Crystal, Case, Theory, Remark, Gibbs free energy of the reactant complex relative to the separated reactants at 25 °C [kJ mol⁻¹], "ΔG_TS1 referenced to the separate reactants (W–F bond making and H transfer, T = 25 °C) [kJ mol⁻¹]", "Gibbs free energy of the intermediate (bond intact, new non-water ligand on the metal) relative to the separated reactants at 25 °C [kJ mol⁻¹]", "Relative Gibbs energy of TS2 (W-O cleavage and H transfer, 25 °C, separated reactants = 0) [kJ mol⁻¹]", Gibbs energy ΔG of the post-reactive complex relative to the reactants at infinite separation (25 °C) [kJ mol⁻¹]
"aqueous WO2(OH)-OWO2OH + F⁻ reaction (W–O cleavage, WO3 cluster model)", "1 M etchant, no further explicit water, pathway beginning with the metal binding the incoming group", PBE0-D3(BJ)/SMD//B3LYP-D4, "this method missed its lab check; includes the metal's uptake of water; the metal may hold too few waters; with so few waters the separated reactants lie too high, so the etchant seems too reactive; forms with a further bridge, which can be much lower, were left out", -95.9, -83.6, -114.7, -88.6, -95.9